Relaxed structures from a DFT study of As on Al's site at the Al core of the 30° Shockley partial in AlAs (F-43m)

They can include metastable forms and reference structures, such as a clean host or a free molecule. Learned potentials proposed many of the starting structures, and made any amorphous part.

Carriers that the clean core traps (288 Al and 288 As atoms, charge -2), relaxed in r2SCAN:
576
Lattice="21.4726 -19.6914 0.9582 20.3661 19.6914 -0.876 0 0 16.0645" pbc="T T T"
As 12.512 9.416 -0.381
Al 14.849 10.227 -0.256
Al 28.775 10.253 -0.308
As 17.217 6.139 -0.21
As 24.19 6.135 -0.176
Al 19.54 6.952 -0.175
Al 26.501 6.954 -0.23
As 19.517 9.411 -0.186
As 26.471 9.409 -0.23
Al 21.839 10.23 -0.179
As 14.876 12.692 -0.228
Al 17.21 13.508 -0.15
Al 24.163 13.514 -0.168
Al 24.258 3.679 -0.122
As 21.844 12.688 -0.14
As 17.271 15.967 -0.059
As 24.194 15.971 -0.088
Al 15.183 0.398 0.021
Al 19.605 16.804 -0.033
As 12.923 -0.441 0.059
Al 26.906 -2.862 0.22
Al 12.979 -2.898 0.258
As 29.341 -6.952 0.38
As 31.691 -3.598 0.369
Al 10.744 -6.254 0.468
Al 31.67 -6.083 0.471
As 10.738 -3.844 0.474
As 8.408 -7.002 0.605
Al 6.141 -2.871 0.737
Al 34.046 -2.821 0.828
As 6.214 -0.408 0.918
Al 3.957 0.426 0.972
As 41.252 -0.424 1.078
Al 38.963 0.411 1.137
As 34.208 -0.377 1.229
As 4.237 2.883 1.216
Al 6.608 3.666 1.294
As 6.656 6.139 1.379
Al 34.544 3.748 1.48
As 34.587 6.195 1.516
Al 9.003 6.928 1.545
As 32.235 3.021 1.636
Al 11.346 10.263 1.604
As 11.43 2.808 1.655
As 13.704 6.132 1.702
Al 29.956 7.014 1.66
As 29.941 9.455 1.68
Al 13.749 3.664 1.773
Al 27.723 3.685 1.828
As 20.71 6.135 1.84
As 27.664 6.145 1.772
Al 16.033 6.949 1.784
Al 23.026 6.952 1.832
As 16.022 9.412 1.764
As 22.996 9.408 1.825
Al 18.351 10.228 1.82
Al 25.312 10.227 1.787
As 25.305 12.679 1.824
As 30.078 -0.43 1.917
As 18.461 2.862 1.882
As 25.421 2.86 1.892
Al 20.775 3.677 1.897
As 18.367 12.689 1.858
Al 20.692 13.512 1.877
Al 23.067 16.809 1.943
As 9.537 -0.6 2.021
As 23.258 -0.421 2.034
Al 11.716 0.369 2.031
Al 18.611 0.407 2.032
Al 25.561 0.403 2.001
As 20.742 15.971 1.965
As 16.32 -0.417 2.062
As 18.752 -16.817 2.213
Al 21.07 -15.987 2.177
Al 21.139 -6.148 2.247
As 21.081 -3.691 2.174
Al 16.43 -2.873 2.192
Al 23.395 -2.875 2.178
As 21.142 -13.525 2.25
Al 16.528 -12.689 2.309
Al 23.468 -12.707 2.26
As 16.533 -10.235 2.332
As 23.491 -10.244 2.283
Al 18.845 -9.42 2.285
Al 25.82 -9.433 2.327
As 18.824 -6.964 2.264
As 25.812 -6.97 2.295
Al 14.182 -6.159 2.336
As 14.137 -3.706 2.274
As 28.097 -3.69 2.268
Al 30.419 -2.831 2.305
Al 32.21 0.669 2.303
Al 28.14 -6.149 2.364
As 30.496 -10.279 2.463
Al 11.9 -9.453 2.456
As 11.889 -7.015 2.478
As 32.839 -6.946 2.511
Al 9.565 -2.964 2.46
Al 7.249 -6.189 2.63
Al 35.183 -6.16 2.728
As 7.256 -3.751 2.704
As 35.238 -3.699 2.817
Al 37.593 -2.888 2.915
Al 7.523 0.384 2.909
As 2.824 -0.417 2.974
Al 0.542 0.418 3.033
As 37.809 -0.433 3.124
Al 35.511 0.37 3.221
As 7.805 2.831 3.303
As 35.662 2.852 3.448
Al 33.433 7.001 3.543
Al 10.182 3.584 3.599
As 10.179 6.078 3.582
As 12.513 9.417 3.636
Al 31.143 3.827 3.677
As 31.103 6.259 3.665
Al 12.507 6.936 3.686
Al 28.783 10.253 3.706
As 14.953 2.855 3.818
As 28.888 2.861 3.825
As 17.215 6.135 3.807
As 24.193 6.137 3.838
Al 19.538 6.95 3.842
Al 26.504 6.963 3.784
As 19.518 9.41 3.829
As 26.474 9.417 3.785
Al 14.847 10.232 3.761
Al 21.84 10.23 3.837
As 14.87 12.699 3.79
Al 24.168 13.515 3.848
As 21.948 2.859 3.915
Al 17.273 3.675 3.872
Al 24.254 3.679 3.892
As 21.848 12.689 3.875
Al 17.205 13.511 3.869
As 24.209 15.974 3.927
As 19.791 -0.417 4.044
As 26.69 -0.421 4.042
Al 15.124 0.399 4.048
Al 22.088 0.403 4.028
Al 28.992 0.383 3.962
As 17.26 15.971 3.966
Al 19.594 16.805 3.987
As 12.833 -0.435 4.103
As 22.217 -16.81 4.177
Al 17.598 -15.996 4.235
Al 24.555 -15.986 4.188
As 17.604 -3.694 4.202
As 24.576 -3.697 4.209
Al 19.907 -2.873 4.171
Al 26.897 -2.869 4.244
As 17.669 -13.53 4.302
As 24.627 -13.522 4.269
Al 19.984 -12.707 4.266
Al 26.967 -12.716 4.335
As 20.003 -10.245 4.29
As 26.996 -10.246 4.348
Al 15.374 -9.422 4.35
Al 22.323 -9.427 4.287
As 15.352 -6.971 4.334
As 22.308 -6.968 4.263
Al 24.631 -6.155 4.289
Al 17.658 -6.148 4.272
Al 12.962 -2.888 4.277
As 13.069 -10.25 4.443
Al 29.333 -9.429 4.448
As 29.345 -6.949 4.396
As 31.704 -3.59 4.381
Al 10.718 -6.18 4.486
Al 31.674 -6.08 4.485
As 10.682 -3.735 4.492
As 8.405 -6.995 4.62
Al 6.166 -2.884 4.75
Al 34.082 -2.852 4.831
As 6.316 -0.421 4.9
Al 32.278 0.668 4.892
Al 4.03 0.417 4.972
As 41.211 -0.421 5.105
Al 38.917 0.411 5.172
As 4.251 2.878 5.228
As 34.413 -0.445 5.264
Al 6.615 3.668 5.3
As 6.66 6.14 5.39
Al 34.566 3.753 5.479
As 34.595 6.199 5.53
Al 9.006 6.927 5.56
Al 11.345 10.264 5.62
As 11.41 2.802 5.674
As 32.277 2.999 5.656
As 13.699 6.124 5.72
Al 29.951 7.022 5.691
As 29.939 9.462 5.703
Al 13.739 3.653 5.794
Al 27.714 3.69 5.817
As 27.66 6.149 5.785
Al 16.03 6.945 5.8
Al 23.028 6.951 5.847
As 16.021 9.409 5.778
As 22.997 9.407 5.841
Al 18.35 10.226 5.835
Al 25.312 10.225 5.804
As 25.304 12.677 5.843
As 18.464 2.862 5.898
As 25.413 2.861 5.904
Al 20.778 3.677 5.914
As 20.711 6.135 5.856
As 18.369 12.686 5.871
Al 20.694 13.511 5.891
As 30.273 -0.364 5.961
Al 18.621 0.407 6.034
Al 25.529 0.403 6.03
As 20.746 15.971 5.975
Al 23.07 16.811 5.954
As 16.332 -0.419 6.052
As 23.235 -0.424 6.058
Al 11.639 0.368 6.101
As 18.741 -16.817 6.23
Al 21.063 -15.987 6.194
As 21.077 -3.693 6.194
Al 16.431 -2.875 6.201
Al 23.391 -2.877 6.197
As 21.139 -13.525 6.267
Al 16.534 -12.686 6.324
Al 23.466 -12.703 6.277
As 16.534 -10.232 6.35
As 23.493 -10.24 6.299
Al 18.846 -9.419 6.302
Al 25.823 -9.427 6.345
As 18.823 -6.963 6.283
As 25.82 -6.962 6.311
Al 14.184 -6.161 6.346
Al 21.137 -6.149 6.265
As 14.139 -3.709 6.278
As 28.122 -3.668 6.281
Al 30.45 -2.795 6.318
Al 28.151 -6.134 6.379
As 30.496 -10.28 6.479
Al 11.899 -9.453 6.458
As 11.89 -7.016 6.461
As 32.836 -6.946 6.528
Al 9.559 -2.972 6.566
Al 7.248 -6.193 6.651
As 7.249 -3.755 6.736
Al 35.179 -6.159 6.754
As 35.225 -3.697 6.859
Al 37.578 -2.88 6.942
As 9.585 -0.591 6.916
As 2.843 -0.414 6.959
Al 0.558 0.418 7.026
Al 7.419 0.404 6.976
As 37.759 -0.421 7.177
Al 35.462 0.433 7.306
As 7.784 2.844 7.322
As 35.66 2.892 7.476
Al 10.172 3.581 7.623
As 10.175 6.075 7.601
Al 33.43 6.997 7.556
Al 31.12 3.762 7.668
As 31.112 6.21 7.671
Al 12.504 6.935 7.703
As 12.512 9.416 7.652
Al 28.775 10.253 7.725
As 14.961 2.854 7.832
As 28.853 2.884 7.831
As 17.217 6.139 7.822
Al 26.501 6.954 7.803
As 19.517 9.411 7.846
As 26.471 9.409 7.802
Al 14.849 10.227 7.776
As 14.876 12.692 7.804
Al 29.026 0.435 7.913
As 21.949 2.858 7.934
Al 17.276 3.679 7.886
Al 24.258 3.679 7.911
As 24.19 6.135 7.856
Al 19.54 6.952 7.857
Al 21.839 10.23 7.853
As 21.844 12.688 7.892
Al 17.21 13.508 7.882
Al 24.163 13.514 7.864
As 24.194 15.971 7.944
As 26.726 -0.412 8.03
As 17.271 15.967 7.973
Al 19.605 16.804 7.999
As 12.924 -0.441 8.091
As 19.775 -0.417 8.066
Al 15.184 0.398 8.053
Al 22.075 0.401 8.053
As 22.221 -16.81 8.188
Al 24.559 -15.987 8.198
As 17.596 -3.692 8.219
As 24.583 -3.691 8.222
Al 19.901 -2.872 8.189
Al 17.604 -15.988 8.258
As 17.671 -13.524 8.32
As 24.628 -13.523 8.281
Al 19.986 -12.704 8.283
Al 26.969 -12.722 8.35
As 20.006 -10.243 8.307
Al 22.326 -9.425 8.304
As 22.312 -6.965 8.279
Al 24.635 -6.15 8.303
Al 17.652 -6.148 8.289
Al 12.979 -2.898 8.291
Al 26.906 -2.862 8.252
As 26.996 -10.25 8.363
Al 15.367 -9.423 8.366
As 15.345 -6.97 8.352
As 29.341 -6.952 8.412
As 31.691 -3.598 8.401
As 13.058 -10.246 8.458
Al 29.331 -9.431 8.463
Al 10.744 -6.254 8.5
Al 31.67 -6.083 8.503
As 10.738 -3.845 8.506
As 8.408 -7.002 8.637
Al 6.141 -2.871 8.769
Al 34.046 -2.821 8.86
As 6.214 -0.408 8.95
Al 3.957 0.426 9.004
As 41.251 -0.424 9.11
Al 38.963 0.411 9.169
As 4.237 2.883 9.248
As 34.208 -0.377 9.261
Al 6.608 3.666 9.326
As 6.656 6.139 9.411
Al 34.544 3.748 9.512
As 34.587 6.195 9.548
Al 9.003 6.928 9.577
Al 11.346 10.263 9.637
As 11.43 2.808 9.687
As 32.235 3.021 9.668
As 13.704 6.132 9.734
Al 29.956 7.013 9.692
As 29.941 9.455 9.712
Al 13.749 3.664 9.806
As 27.664 6.145 9.804
Al 16.033 6.949 9.817
As 16.022 9.412 9.796
Al 25.312 10.227 9.819
As 30.078 -0.43 9.95
As 18.461 2.862 9.914
As 25.421 2.86 9.924
Al 20.775 3.677 9.929
Al 27.723 3.685 9.86
As 20.71 6.135 9.872
Al 23.026 6.952 9.864
As 22.996 9.408 9.857
Al 18.351 10.228 9.852
As 18.367 12.689 9.891
As 25.305 12.679 9.856
Al 20.692 13.512 9.91
Al 25.561 0.403 10.034
As 20.742 15.971 9.997
Al 23.067 16.809 9.976
As 9.537 -0.601 10.053
As 16.32 -0.417 10.094
As 23.258 -0.421 10.066
Al 11.716 0.37 10.063
Al 18.611 0.407 10.064
As 18.752 -16.817 10.245
Al 21.07 -15.987 10.209
As 21.081 -3.691 10.207
Al 16.43 -2.873 10.224
Al 23.395 -2.875 10.211
As 21.142 -13.525 10.282
Al 16.528 -12.689 10.342
Al 23.468 -12.707 10.292
As 23.491 -10.244 10.315
Al 18.845 -9.42 10.317
As 18.824 -6.964 10.296
As 25.812 -6.97 10.327
Al 21.139 -6.148 10.279
As 14.137 -3.706 10.306
As 28.097 -3.689 10.301
Al 30.419 -2.831 10.337
Al 32.21 0.669 10.336
As 16.533 -10.235 10.364
Al 25.82 -9.433 10.36
Al 14.182 -6.159 10.368
Al 28.14 -6.149 10.396
As 30.496 -10.279 10.495
Al 11.9 -9.453 10.488
As 11.889 -7.016 10.51
As 32.839 -6.946 10.543
Al 9.565 -2.964 10.492
Al 7.249 -6.189 10.662
As 7.256 -3.751 10.737
Al 35.183 -6.16 10.76
As 35.238 -3.699 10.85
Al 37.593 -2.888 10.948
Al 7.523 0.384 10.941
As 2.824 -0.417 11.006
Al 0.542 0.418 11.066
As 37.809 -0.433 11.156
Al 35.511 0.371 11.254
As 7.805 2.831 11.335
As 35.662 2.852 11.48
Al 10.182 3.584 11.631
As 10.179 6.078 11.614
Al 33.433 7.001 11.575
Al 31.143 3.827 11.709
As 31.103 6.259 11.697
Al 12.507 6.936 11.719
As 12.513 9.417 11.668
Al 28.783 10.253 11.738
As 14.953 2.855 11.85
As 17.215 6.135 11.839
Al 26.504 6.963 11.816
As 26.474 9.417 11.817
Al 14.847 10.232 11.793
As 14.87 12.699 11.822
As 21.948 2.859 11.947
As 28.888 2.861 11.857
Al 17.273 3.675 11.904
Al 24.254 3.679 11.924
As 24.193 6.137 11.87
Al 19.538 6.95 11.874
As 19.518 9.41 11.862
Al 21.84 10.23 11.87
As 21.848 12.689 11.907
Al 17.205 13.511 11.901
Al 24.168 13.515 11.88
Al 28.992 0.383 11.994
As 17.26 15.971 11.998
As 24.209 15.974 11.959
Al 19.594 16.805 12.019
As 12.834 -0.435 12.135
As 19.791 -0.417 12.076
As 26.69 -0.421 12.075
Al 15.124 0.399 12.08
Al 22.088 0.403 12.061
As 22.217 -16.81 12.209
Al 24.555 -15.986 12.22
As 17.604 -3.694 12.234
As 24.576 -3.697 12.241
Al 19.907 -2.873 12.204
Al 17.598 -15.996 12.267
As 17.669 -13.53 12.334
As 24.627 -13.522 12.301
Al 19.984 -12.707 12.298
As 20.003 -10.245 12.323
Al 22.323 -9.427 12.32
As 22.308 -6.968 12.296
Al 24.631 -6.155 12.321
Al 17.658 -6.148 12.304
Al 12.962 -2.888 12.309
Al 26.897 -2.869 12.276
Al 26.967 -12.716 12.368
As 26.996 -10.246 12.38
Al 15.374 -9.422 12.382
As 15.352 -6.971 12.367
As 29.345 -6.949 12.428
As 31.704 -3.59 12.413
As 13.069 -10.25 12.475
Al 29.333 -9.429 12.481
Al 10.718 -6.18 12.518
Al 31.674 -6.08 12.518
As 10.683 -3.735 12.524
As 8.405 -6.995 12.652
Al 6.166 -2.884 12.782
Al 34.082 -2.852 12.863
As 6.316 -0.421 12.932
Al 32.278 0.669 12.924
Al 4.029 0.417 13.004
As 41.211 -0.421 13.137
Al 38.917 0.411 13.204
As 34.413 -0.445 13.297
As 4.251 2.878 13.26
Al 6.615 3.668 13.333
As 6.66 6.14 13.422
Al 34.566 3.753 13.511
As 34.595 6.199 13.562
Al 9.006 6.927 13.592
As 11.411 2.802 13.707
As 32.277 2.999 13.688
Al 29.951 7.022 13.723
As 29.939 9.462 13.735
Al 11.345 10.264 13.652
Al 13.739 3.654 13.826
Al 27.714 3.69 13.849
As 13.7 6.124 13.752
As 27.66 6.149 13.817
Al 16.03 6.945 13.832
As 16.021 9.409 13.81
Al 25.312 10.225 13.836
As 18.464 2.862 13.93
As 25.413 2.861 13.936
Al 20.778 3.677 13.946
As 20.711 6.135 13.888
Al 23.028 6.951 13.879
As 22.997 9.407 13.873
Al 18.35 10.226 13.867
As 18.369 12.686 13.904
As 25.304 12.677 13.875
Al 20.694 13.511 13.923
As 30.273 -0.364 13.993
As 20.746 15.971 14.007
Al 23.07 16.811 13.986
As 16.332 -0.419 14.084
As 23.235 -0.424 14.09
Al 11.639 0.368 14.132
Al 18.621 0.407 14.067
Al 25.529 0.403 14.062
Al 21.063 -15.987 14.226
As 21.077 -3.693 14.226
Al 16.431 -2.875 14.233
Al 23.391 -2.877 14.229
As 18.741 -16.817 14.262
As 21.139 -13.525 14.299
Al 23.466 -12.703 14.309
As 23.493 -10.24 14.331
Al 18.846 -9.419 14.335
As 18.823 -6.963 14.315
As 25.82 -6.962 14.343
Al 21.137 -6.149 14.297
As 14.139 -3.709 14.31
As 28.122 -3.668 14.313
Al 30.45 -2.795 14.35
Al 16.534 -12.686 14.356
As 16.534 -10.232 14.382
Al 25.823 -9.427 14.377
Al 14.184 -6.161 14.378
Al 28.151 -6.134 14.411
As 30.496 -10.28 14.511
Al 11.899 -9.452 14.491
As 11.89 -7.016 14.493
As 32.836 -6.946 14.56
Al 9.559 -2.972 14.598
Al 7.248 -6.193 14.683
Al 35.179 -6.159 14.786
As 7.249 -3.755 14.768
As 35.225 -3.697 14.891
As 9.585 -0.591 14.944
Al 37.578 -2.88 14.974
As 2.842 -0.414 14.991
Al 7.42 0.404 15.008
Al 0.558 0.418 15.059
As 37.759 -0.421 15.21
Al 35.462 0.433 15.338
As 7.784 2.844 15.355
As 35.66 2.892 15.508
As 10.175 6.075 15.633
Al 33.43 6.997 15.588
Al 10.173 3.581 15.655
Al 31.12 3.762 15.7
As 31.112 6.21 15.703
Al 12.504 6.935 15.735
Al 29.025 0.435 15.945
As 14.961 2.854 15.864
As 28.853 2.884 15.863
Al 17.276 3.679 15.918
As 21.949 2.858 15.966
As 19.775 -0.417 16.098
As 26.725 -0.412 16.062
Al 22.075 0.401 16.085
As 22.221 -16.81 16.22
Al 24.559 -15.987 16.231
Al 19.901 -2.872 16.221
Al 17.604 -15.988 16.29
As 24.628 -13.523 16.313
Al 19.986 -12.704 16.316
As 20.006 -10.243 16.339
Al 22.326 -9.425 16.336
As 22.312 -6.965 16.311
Al 24.635 -6.15 16.335
Al 17.652 -6.148 16.321
As 17.596 -3.692 16.252
As 24.583 -3.691 16.255
As 17.671 -13.524 16.353
Al 26.969 -12.722 16.382
As 26.996 -10.25 16.395
Al 15.367 -9.423 16.398
As 15.345 -6.97 16.384
As 13.058 -10.246 16.49
Al 29.331 -9.431 16.496
